Simulation summary

3C-SiC [F-43m], Nb on Si's site, in its lowest form at each charge
functional: HSE06
remark: not checked against measurements
variation in defect formation energy with Fermi level at the top of the valence band, charge state +1, isotropic volume change of -1.5%: 157 meV
variation in defect formation energy with Fermi level at the top of the valence band, charge state +1, isotropic volume change of +1.5%: -151 meV
ΔE_form (-2% biaxial strain, (001) plane, q = +1, EF at VBM): 343 meV
ΔE_form (+2% biaxial strain, (001) plane, q = +1, EF at VBM): -136 meV
strain-induced shift in formation energy for charge state q = +1 with EF at the valence band maximum, uniaxial stress along [110], ε = -1%: 137 meV
strain-induced shift in formation energy for charge state q = +1 with EF at the valence band maximum, uniaxial stress along [110], ε = +1%: -36 meV

HfZrO4 [Pc], Sr on Hf's site, an ordered alloy, in its lowest form at each charge
functional: HSE06
remark: not checked against measurements
variation in defect formation energy with Fermi level at the top of the valence band, charge state -2, isotropic volume change of -1.5%: 309 meV
variation in defect formation energy with Fermi level at the top of the valence band, charge state -2, isotropic volume change of +1.5%: -293 meV
ΔE_form (-2% biaxial strain, (001) plane, q = -2, EF at VBM): 491 meV
ΔE_form (+2% biaxial strain, (001) plane, q = -2, EF at VBM): -471 meV
strain-induced shift in formation energy for charge state q = -2 with EF at the valence band maximum, uniaxial stress along [100], ε = -1%: 29 meV
strain-induced shift in formation energy for charge state q = -2 with EF at the valence band maximum, uniaxial stress along [100], ε = +1%: -31 meV

wurtzite GaN [P63mc], B_Ga–F_N center, energetically preferred configuration in each charge state
functional: HSE06
remark: not checked against measurements
change in defect formation energy at -1.5% volumetric strain under hydrostatic deformation, charge state 0: -140 meV
change in defect formation energy at +1.5% volumetric strain under hydrostatic deformation, charge state 0: 125 meV
change in defect formation energy at -2% biaxial strain in the (001) plane for charge state 0: -998 meV
E_form(ε = -1%) − E_form(ε = 0), uniaxial σ ∥ [100], q = 0, lowest-energy orientation: -161 meV
E_form(ε = +1%) − E_form(ε = 0), uniaxial σ ∥ [100], q = 0, lowest-energy orientation: 150 meV

diamond-cubic Ge [Fd-3m], B on Ge's site, in its lowest form at each charge
functional: HSE06
variation in defect formation energy with Fermi level at the top of the valence band, charge state -1, isotropic volume change of -1.5%: -159 meV
variation in defect formation energy with Fermi level at the top of the valence band, charge state -1, isotropic volume change of +1.5%: 152 meV
ΔE_form (-2% biaxial strain, (001) plane, q = -1, EF at VBM): -380 meV
ΔE_form (+2% biaxial strain, (001) plane, q = -1, EF at VBM): 82 meV
strain-induced shift in formation energy for charge state q = -1 with EF at the valence band maximum, uniaxial stress along [110], ε = -1%: -135 meV
strain-induced shift in formation energy for charge state q = -1 with EF at the valence band maximum, uniaxial stress along [110], ε = +1%: 21 meV

sphalerite (ZnS), Cl_S, energetically preferred configuration in each charge state
functional: HSE06
remark: not checked against measurements
variation in defect formation energy with Fermi level at the top of the valence band, charge state +1, isotropic volume change of -1.5%: 62 meV
variation in defect formation energy with Fermi level at the top of the valence band, charge state +1, isotropic volume change of +1.5%: -62 meV
ΔE_form (-2% biaxial strain, (001) plane, q = +1, EF at VBM): 118 meV
ΔE_form (+2% biaxial strain, (001) plane, q = +1, EF at VBM): 20 meV
strain-induced shift in formation energy for charge state q = +1 with EF at the valence band maximum, uniaxial stress along [110], ε = -1%: 58 meV
strain-induced shift in formation energy for charge state q = +1 with EF at the valence band maximum, uniaxial stress along [110], ε = +1%: 7 meV

wurtzite AlN, Li_Al–V_N center, energetically preferred configuration in each charge state
functional: HSE06
remark: not checked against measurements
change in defect formation energy at -1.5% volumetric strain under hydrostatic deformation, charge state 0: 75 meV
change in defect formation energy at +1.5% volumetric strain under hydrostatic deformation, charge state 0: -89 meV
change in defect formation energy at -2% biaxial strain in the (001) plane for charge state 0: 140 meV
change in defect formation energy at +2% biaxial strain in the (001) plane for charge state 0: -276 meV
E_form(ε = -1%) − E_form(ε = 0), uniaxial σ ∥ [100], q = 0, lowest-energy orientation: 26 meV
E_form(ε = +1%) − E_form(ε = 0), uniaxial σ ∥ [100], q = 0, lowest-energy orientation: -45 meV

bixbyite In2O3 [Ia-3], N on O's site next to a vacancy of O, in its lowest form at each charge
functional: HSE06
remark: not checked against measurements
variation in defect formation energy with Fermi level at the top of the valence band, charge state +1, isotropic volume change of -1.5%: 65 meV
variation in defect formation energy with Fermi level at the top of the valence band, charge state +1, isotropic volume change of +1.5%: -70 meV
E_f(ε) − E_f(0) for charge state q = +1 with EF at the VBM, biaxial strain ε = -2% in the (001) plane, most favorable orientation: 52 meV
E_f(ε) − E_f(0) for charge state q = +1 with EF at the VBM, biaxial strain ε = +2% in the (001) plane, most favorable orientation: -139 meV
formation enthalpy change of the defect in charge state +1 with uniaxial loading along [110] to -1% strain, preferred orientation, Fermi energy at the valence-band edge: 0 meV
formation enthalpy change of the defect in charge state +1 with uniaxial loading along [110] to +1% strain, preferred orientation, Fermi energy at the valence-band edge: -39 meV

zinc-blende SiGe, B_Ge–O_i center, ordered alloy, ground-state structure in each charge state
functional: HSE06
remark: not checked against measurements
variation in defect formation energy with Fermi level at the top of the valence band, charge state -1, isotropic volume change of -1.5%: -40 meV
variation in defect formation energy with Fermi level at the top of the valence band, charge state -1, isotropic volume change of +1.5%: 37 meV
E_f(ε) − E_f(0) for charge state q = -1 with EF at the VBM, biaxial strain ε = -2% in the (001) plane, most favorable orientation: -174 meV
E_f(ε) − E_f(0) for charge state q = -1 with EF at the VBM, biaxial strain ε = +2% in the (001) plane, most favorable orientation: -111 meV
formation enthalpy change of the defect in charge state -1 with uniaxial loading along [110] to -1% strain, preferred orientation, Fermi energy at the valence-band edge: -144 meV
formation enthalpy change of the defect in charge state -1 with uniaxial loading along [110] to +1% strain, preferred orientation, Fermi energy at the valence-band edge: -80 meV